1. amorphous InGaZnO4, O atom (bonded to 3 In and 1 Ga; 2.65 Å from the defect) at an O vacancy holding one H (charge +1; as H on metal; the missing O was bonded to 2 In and 1 Zn; nearest metals In at 2.0 Å, In at 2.2 Å, Zn at 2.6 Å, Ga at 3.4 Å and Ga at 3.6 Å): r²SCAN (remark: such values missed their lab check; a learned potential made the glass; includes a lasting rearrangement of the glass) ¹⁷O quadrupole coupling constant (C_Q) -1.99 MHz, electric-field-gradient (EFG) asymmetry η 0.86